Simulation summary

r²SCAN predicts that trigonal GaAl2As3 in P3m1 (+1% isotropic strain within the (0001) plane) has an a-axis length of 4.054 angstrom, a lattice constant c of 9.780 angstrom, a density of 4.157 g/cm³, an average nearest-neighbor distance ⟨dNN⟩ of 2.460 angstrom, a shortest As nearest-neighbour distance of 2.458 angstrom and a longest As bond length in the first coordination shell of 2.476 angstrom. GGA-PBEsol gives NiAs-type MgSe in P63/mmc a volume per atom of 20.3 Å^3/atom. PBE+SOC predicts that cubic diiridium phosphide in Fm-3m has an electronic density of states near the Fermi level (within about 0.2 eV) of 0.345 states/eV per atom and an average Fermi velocity of 8.429 10⁵ m/s. GGA-PBEsol gives HfO2 in P42/nmc a bulk modulus of 202 GPa. Experiment gives HfO2 (PbCl2 type, Pnma) a bulk modulus of 340 GPa. r²SCAN predicts that hexagonal La2In in P63/mmc (+2% isotropic strain within the (0001) plane) has an electronic density of states near the Fermi level (within about 0.2 eV) of 1.402 states/eV per atom, a strain-induced change in total energy of 7.414 meV per atom and a mean in-plane normal stress in the tension-positive convention of 1.751 GPa. GGA-PBEsol gives tetragonal NbZrSi2O8 in I-4m2 (-3% isotropic strain within the (110) plane) an a-axis length of 6.630 angstrom, a lattice constant c of 5.746 angstrom, a density of 4.854 g/cm³, an average nearest-neighbor distance ⟨dNN⟩ of 1.703 angstrom, a shortest Zr nearest-neighbour distance of 2.145 angstrom and a longest Zr bond length in the first coordination shell of 2.199 angstrom. GGA-PBEsol predicts that monoclinic ZrTa2C3 in P21/m (+0.5% [001] uniaxial strain) has an electronic density of states near the Fermi level (within about 0.4 eV) of 0.286 states/eV per atom, a strain-induced change in total energy of 0.397 meV per atom and a stress along the uniaxial loading direction (positive for tension) of 2.228 GPa. HSE06@PBE predicts that K2NaAsCl6 in Fm-3m has a theoretical Eg^dir of 4.247 eV. LDA gives orthorhombic Ti2NbN3 in Pmmm (strained +2.25% in shear between [001] and [010]) an electronic density of states near the Fermi level (within about 0.4 eV) of 0.445 states/eV per atom. GGA-PBEsol gives monoclinic In4P3As in Cm (remark: doubtful: the gap is so narrow that the bands may be inverted) an electron effective mass of 0.03 mₑ. PET-OMat-S+D3(BJ) (machine-learned potential) gives HfZr2TiO8 in Cm (+1.5% uniaxial strain along [100]) a strain-induced change in total energy of 0.928 meV per atom and a stress along the uniaxial loading direction (positive for tension) of 1.485 GPa. EAM (force field) gives bcc tantalum (+1.5% isotropic strain within the (001) plane) a strain-induced change in total energy of 5.763 meV per atom and a mean in-plane normal stress in the tension-positive convention of 3.422 GPa. mBJ gives cubic antiperovskite Ca3PbO (remark: doubtful) a theoretical energy band gap of 0.00 eV. PBE0@PBE gives trigonal BeZnSeTe in P3m1 (+0.75% isotropic strain within the (0001) plane) a theoretical Eg^dir of 2.736 eV. GGA-PBEsol gives YIn2N3 in Immm (remark: doubtful: the gap is so narrow that the bands may be inverted) a harmonic mean of the directional hole effective masses of 0.452 mₑ. PET-OMat-S (machine-learned potential) gives Fe7CoPtNi5 in P4mm a ΔEf of -0.05 eV/atom. LDA predicts that Ga4PAsSb2 in I-4 has a density of 5.427 g/cm³, an average nearest-neighbor distance ⟨dNN⟩ of 2.431 angstrom, an a-axis length of 5.783 angstrom, a lattice constant c of 11.49 angstrom and a mean Ga-site bond distance (CN = 4) of 2.504 angstrom. MACE-MPA-0 (machine-learned potential) predicts that Mg3Zn5O8 in P3m1 (P3m1 order with 38% unlike pairs) has a ΔEf of -2.02 eV/atom. GGA-PBEsol gives auricupride (AuCu3) (+0.8% isotropic strain within the (001) plane) (remark: doubtful) an average Fermi velocity of 8.226 10⁵ m/s. optB86b-vdW gives tetragonal molybdenum mononitride in I4/mmm (remark: doubtful: it includes the strain energy of another functional's geometry) a total energy with respect to the NiAs structure type of 286.7 meV per atom. r²SCAN gives ScIn3N4 in Pm-3m a theoretical energy band gap of 0.66 eV. GGA-PBEsol predicts that SrNdV2O5 in P4/mmm has a ΔEf of -2.77 eV/atom. BLYP predicts that trigonal titanium orthosilicate in P-3m1 (in the unit cell of GeSiO4) has a theoretical energy band gap of 3.79 eV. GGA-PBEsol gives trigonal Cd4HgS5 in P3m1 (+0.8% [0001] uniaxial strain) a mean transverse strain ε_trans of -0.261 %. GGA-PBEsol gives tetragonal LaBi2O4Cl in P4/mmm an electron effective mass of 0.27 mₑ. r²SCAN gives tetragonal MnRu6Al in P4/mmm (remark: doubtful) a total magnetic moment per atom of 0.05 Bohr magnetons per atom. HSE06@PBE gives orthorhombic dicesium trisulfide in Cmc21 a theoretical energy band gap of 2.40 eV. MACE-MPA-0 (machine-learned potential) predicts that orthorhombic AgInSeS in I212121 has a ΔEf of -0.44 eV/atom. GGA-PBE gives CdZnTe2 in R3m (-1% biaxial strain in the (0001) plane) a lowest optical phonon frequency at Γ (imaginary shown as negative) of 34.28 cm^-1. GGA-PBEsol gives trigonal Pd2Ni7Sn3 in P3m1 a ΔEf of -0.22 eV/atom. LDA predicts that CoPt2Ni2Si4 in P3m1 has a volume per atom of 13.4 Å^3/atom. GGA-PBE predicts that Zr2O3S in Pmm2 has a theoretical Eg^dir of 1.994 eV.